Calculated properties

According to r2SCAN+rVV10//rev-vdW-DF2, SiF(CH3)3* → SiF(CH3)2* + CH3* on Mo(110) (remark: the same calculation in rev-vdW-DF2 missed its lab check; a lower path, on which other bonds change too, may exist) has a forward activation barrier from the adsorbed reactant of 1.57 eV and an apparent activation energy relative to the gas-phase reactant of 0.89 eV.

At the rev-vdW-DF2 level, the reaction NH3* → NH2* + H* on Ru(0001) (remark: this method missed its lab check) shows a forward activation barrier from the adsorbed reactant of 1.21 eV and an apparent activation energy relative to the gas-phase reactant of 0.03 eV.